Calculated properties

[DD-RSH-CAM] zinc-blende GeSi, substitutional Co on the Ge site (Co_{Ge}): nearest-neighbor Co-Si distance (charge state 0) = 2.41 Å, Co off-site displacement, q = 0 = 0.03 Å, nearest-neighbor Co-Si distance (charge state -1) = 2.37 Å, Co off-site displacement, q = -1 = 0.02 Å, nearest-neighbor Co-Si distance (charge state -2) = 2.36 Å, Co off-site displacement, q = -2 = 0.02 Å